Computed values

| Crystal | Symmetry | experiment | Functional | Long-wavelength index of refraction (isotropic average) | Double refraction (n<sub>e</sub> − n<sub>o</sub>) |
|---|---|---|---|---|---|
| beryllia | P4<sub>2</sub>/mnm | BeO (bromellite, P63mc): size of the birefringence = 0.015 (at 589 nm); BeO (hexagonal, P63mc): refractive index = 1.72 (at 589 nm) | GGA-PBEsol | 1.745 | -0.016 |